Computed values

Formula; Space group; Case; Theory; Remark; Result
α-quartz SiO2; P3221; interstitial F next to interstitial H, charge +1, spin 1/2, about C1 symmetry, nucleus: O with 2 Si at 1.60 to 1.63 Å, 2.45 Å from the atom with the most spin; HSE06; HSE06, which gave the structure, may spread the hole too far; "isotropic ¹⁷O hyperfine coupling a -0.65 MHz; axial ¹⁷O hyperfine coupling b (A∥ = a + 2b) -11.9 MHz; quadrupole coupling eQVzz/h of ¹⁷O -4.97 MHz; field-gradient asymmetry η 0.61; net spin on the atom (in its Voronoi cell) 0.063 electrons; net s spin on the atom (in its PAW sphere) 0.001 electrons"
monoclinic HfO2; P21/c; Si on Hf's site next to interstitial O, charge +1, spin 1/2, about C1 symmetry, nucleus: O with 1 O at 1.32 Å, 1 Si at 1.83 Å and 1 Hf at 2.68 Å, part of the defect and with the most spin; PBEsol on HSE06 geometries; -; "isotropic ¹⁷O hyperfine coupling a -21.7 MHz; axial ¹⁷O hyperfine coupling b (A∥ = a + 2b) -79.3 MHz; net spin on the atom (in its Voronoi cell) 0.441 electrons"
IGZO; P2/m; O–Al complex (O_i–Al_Zn), Ga and Zn ordered in rows, charge 0, spin 1/2, about C1 symmetry, nucleus: O with 1 Al at 1.82 Å, 1 Ga at 1.82 Å, 1 O at 2.05 Å and 1 Zn at 2.24 Å, part of the defect, 2.05 Å from the atom with the most spin; PBEsol on HSE06 geometries; this charge is never the stable one; "isotropic ¹⁷O hyperfine coupling a -61.8 MHz; axial ¹⁷O hyperfine coupling b (A∥ = a + 2b) -65.5 MHz; net spin on the atom (in its Voronoi cell) 0.410 electrons"
monoclinic zirconia; P2_1/c; vacancy–vacancy complex (V_O–V_O), charge -1, spin 1/2, on the O site with 4 Zr at a mean 2.21 Å and the O site with 4 Zr at a mean 2.21 Å, about Ci symmetry, nucleus: O with 3 Zr at 2.06 to 2.12 Å, 2.06 Å from the atom with the most spin, mean of 2 alike; HSE06; -; "isotropic ¹⁷O hyperfine coupling a 2.07 MHz; axial ¹⁷O hyperfine coupling b (A∥ = a + 2b) -1.42 MHz; net spin on the atom (in its Voronoi cell) 0.014 electrons; net p spin on the atom (in its PAW sphere) -0.003 electrons"
cubic Y2O3; Ia-3; vacancy of Y, charge -2, spin 1/2, on the Y site with 6 O at a mean 2.28 Å, about C1 symmetry, nucleus: O with 4 Y at 2.26 to 2.33 Å, 2.79 Å from the atom with the most spin; PBEsol on HSE06 geometries; this charge is never the stable one; "isotropic ¹⁷O hyperfine coupling a -4.82 MHz; axial ¹⁷O hyperfine coupling b (A∥ = a + 2b) -11.6 MHz; quadrupole coupling eQVzz/h of ¹⁷O -1.61 MHz; net spin on the atom (in its Voronoi cell) 0.076 electrons"
α-alumina; -; C on the O site, charge +3, spin 1/2, about C1 symmetry, nucleus: O with 1 C at 1.43 Å and 3 Al at 1.95 to 2.07 Å, 1.43 Å from the atom with the most spin; r2SCAN on HSE06 geometries; in a test radical the isotropic part was over 25% off the all-electron value; "isotropic ¹⁷O hyperfine coupling a -15.4 MHz; axial ¹⁷O hyperfine coupling b (A∥ = a + 2b) -12.3 MHz"
hafnon (hafnium silicate); -; Si on the Hf site, charge +1, spin 1/2, about C1 symmetry, nucleus: O with 1 Si at 1.67 Å and 1 Hf at 2.15 Å, with the most spin; HSE06; a lower, rearranged state exists; "isotropic ¹⁷O hyperfine coupling a -51.1 MHz; axial ¹⁷O hyperfine coupling b (A∥ = a + 2b) -116 MHz; quadrupole coupling eQVzz/h of ¹⁷O -12.8 MHz; field-gradient asymmetry η 0.67; net spin on the atom (in its Voronoi cell) 0.747 electrons; net s spin on the atom (in its PAW sphere) 0.012 electrons"
zincite (zinc oxide); -; Ru on the Zn site, charge +3, spin 1/2, about Cs symmetry, nucleus: O with 4 Zn at 1.93 to 1.99 Å, 3.95 Å from the atom with the most spin, mean of 2 alike; r2SCAN on HSE06 geometries; in a test radical the isotropic part was over 25% off the all-electron value; "isotropic ¹⁷O hyperfine coupling a -3.86 MHz; axial ¹⁷O hyperfine coupling b (A∥ = a + 2b) -1.62 MHz"
diamond (carbon); -; O at a substitutional site, charge -1, spin 1/2, about Cs symmetry, nucleus: O with 2 C at 1.39 Å, part of the defect, 2.03 Å from the atom with the most spin; PBEsol on HSE06 geometries; -; "isotropic ¹⁷O hyperfine coupling a -7.86 MHz; axial ¹⁷O hyperfine coupling b (A∥ = a + 2b) -13.7 MHz; quadrupole coupling eQVzz/h of ¹⁷O -11.7 MHz; net spin on the atom (in its Voronoi cell) 0.092 electrons"
alpha-quartz germanium dioxide; -; vacancy–vacancy complex (V_O–V_O), charge +1, spin 1/2, about C1 symmetry, nucleus: O with 2 Ge at 1.73 to 1.78 Å, 1.78 Å from the atom with the most spin, the higher in isotropic coupling's size of 2 such; PBEsol on HSE06 geometries; this charge is never the stable one; "isotropic ¹⁷O hyperfine coupling a -70.4 MHz; axial ¹⁷O hyperfine coupling b (A∥ = a + 2b) -7.91 MHz; quadrupole coupling eQVzz/h of ¹⁷O -7.22 MHz; net spin on the atom (in its Voronoi cell) 0.055 electrons"
ordered Hf0.5Zr0.5O2; Pc; N on the O site, polar orthorhombic phase, Hf and Zr in alternate (001) planes, charge +2, spin 1/2, on the O site with 2 Hf and 1 Zr at a mean 2.11 Å, about C1 symmetry, nucleus: O with 2 Zr at 2.05 to 2.16 Å and 1 Hf at 2.10 Å, 2.57 Å from the atom with the most spin; PBEsol on HSE06 geometries; -; "isotropic ¹⁷O hyperfine coupling a -8.52 MHz; axial ¹⁷O hyperfine coupling b (A∥ = a + 2b) -7.23 MHz; quadrupole coupling eQVzz/h of ¹⁷O 1.41 MHz; net spin on the atom (in its Voronoi cell) 0.046 electrons"
zircon-type ZrSiO4; -; N on the O site, charge 0, spin 1/2, about Cs symmetry, nucleus: O with 1 Si at 1.63 Å and 2 Zr at 2.13 to 2.29 Å, 2.86 Å from the atom with the most spin, mean of 2 alike; DD-PBE0 on HSE06 geometries; -; "isotropic ¹⁷O hyperfine coupling a -2.40 MHz; axial ¹⁷O hyperfine coupling b (A∥ = a + 2b) -1.67 MHz; quadrupole coupling eQVzz/h of ¹⁷O -2.83 MHz; net spin on the atom (in its Voronoi cell) 0.008 electrons"
rutile titanium dioxide; P4_2/mnm; Ti monovacancy, charge 0, spin 1, about C1 symmetry, nucleus: O with 1 O at 1.21 Å and 2 Ti at 2.41 to 2.61 Å, 1.21 Å from the atom with the most spin; PBEsol on HSE06 geometries; the state is in doubt; "isotropic ¹⁷O hyperfine coupling a -14.4 MHz; axial ¹⁷O hyperfine coupling b (A∥ = a + 2b) 35.6 MHz; quadrupole coupling eQVzz/h of ¹⁷O -9.58 MHz; net spin on the atom (in its Voronoi cell) 0.800 electrons"
beta-gallium oxide; -; O–O complex (O_i–O_i), charge +1, spin 1/2, about C1 symmetry, nucleus: O with 3 Ga at 1.84 to 1.94 Å, 2.69 Å from the atom with the most spin; DD-PBE0 on HSE06 geometries; this charge is never the stable one; "isotropic ¹⁷O hyperfine coupling a -2.79 MHz; axial ¹⁷O hyperfine coupling b (A∥ = a + 2b) -2.77 MHz; quadrupole coupling eQVzz/h of ¹⁷O 6.22 MHz; net spin on the atom (in its Voronoi cell) 0.013 electrons"
sinoite (disilicon dinitride oxide); -; N on the O site, charge +1, spin 1, about Cs symmetry, nucleus: O with 2 Si at 1.62 to 1.63 Å, 5.18 Å from the atom with the most spin, mean of 2 alike; r2SCAN on HSE06 geometries; "HSE06, which gave the structure, may spread the hole too far; in a test radical the isotropic part was over 25% off the all-electron value"; "isotropic ¹⁷O hyperfine coupling a -1.97 MHz; axial ¹⁷O hyperfine coupling b (A∥ = a + 2b) -0.47 MHz"
B1 magnesium oxide; -; C on the O site, charge +2, spin 1, about C2v symmetry, nucleus: O with 1 C at 1.39 Å and 4 Mg at 1.96 to 2.38 Å, 1.39 Å from the atom with the most spin; HSE06; this charge is never the stable one; "isotropic ¹⁷O hyperfine coupling a -13.9 MHz; axial ¹⁷O hyperfine coupling b (A∥ = a + 2b) 11.2 MHz; quadrupole coupling eQVzz/h of ¹⁷O -8.02 MHz; field-gradient asymmetry η 0.23; net spin on the atom (in its Voronoi cell) 0.256 electrons; net s spin on the atom (in its PAW sphere) 0.004 electrons"
A-type lanthanum oxide; -; O monovacancy, charge +1, spin 1/2, on the O site with 6 La at a mean 2.73 Å, about D3d symmetry, nucleus: O with 6 La at 2.69 to 2.76 Å, 5.11 Å from the atom with the most spin, mean of 2 alike; DD-PBE0 on HSE06 geometries; -; "isotropic ¹⁷O hyperfine coupling a -0.54 MHz; axial ¹⁷O hyperfine coupling b (A∥ = a + 2b) -0.07 MHz; quadrupole coupling eQVzz/h of ¹⁷O 0.58 MHz; net spin on the atom (in its Voronoi cell) 0.000 electrons"